First-principles data

## Bi_1 on Ru(10-10)
DFT (PBEsol) results
distance to the nearest Ru atom (at its lowest site): 2.77 Å
height above the clean surface's outermost atom (at its lowest site): 1.76 Å
Bader charge (at its lowest site): 0.24 e
magnitude of its Hirshfeld spin moment (at its lowest site): 0.00 μB